DFT results

vacancy-compensated Be-doped wurtzite AlN (Be on 18.8% of cation sites, vacancies on 6.25% of N sites), zero stress, one Al39Be9N45 special quasirandom structure (SQS), single-domain
functional: r2SCAN+rVV10
clamped-ion term e33^(0): -0.34 C m⁻²
ion-relaxation contribution to e33: 1.72 C m⁻²
clamped-ion elastic stiffness C33: 431 GPa

ferroelectric orthorhombic phase of HfO2 with 25% Zr on cation sites, the dopants filling neighbouring cation layers perpendicular to [010] one after another, zero stress, Hf24Zr8O64 supercell, single domain, axis 1 ∥ long axis, axis 3 ∥ P (fluorite reference)
functional: r2SCAN+rVV10
clamped-ion term e33^(0): 0.63 C m⁻²
ion-relaxation contribution to e33: -2.10 C m⁻²
clamped-ion elastic stiffness C33: 447 GPa

polar orthorhombic (Pca21) ZrO2 with Nb on 12.5% of the cation sites and compensating vacancies on 3.12% of the cation sites, stress-free, one quasi-random Zr27Nb4O64 cell, single domain, axis 1 the long one and 3 along the polarization as counted from fluorite
functional: r2SCAN+rVV10
clamped-ion term e33^(0): 0.64 C m⁻²
ion-relaxation contribution to e33: -2.81 C m⁻²
clamped-ion elastic stiffness C33: 419 GPa

polar orthorhombic (Pca21) ZrO2 with Sc on 6.25% of the cation sites and compensating vacancies on 1.56% of the O sites, (001)-oriented film, ε = -2% (biaxial), one Zr30Sc2O63 special quasirandom structure, monodomain, x1 along the long cell axis, x3 along P referenced to fluorite
functional: r2SCAN+rVV10
remark: functionals disagree widely
clamped-ion term e33^(0): 0.66 C m⁻²
ion-relaxation contribution to e33: -1.42 C m⁻²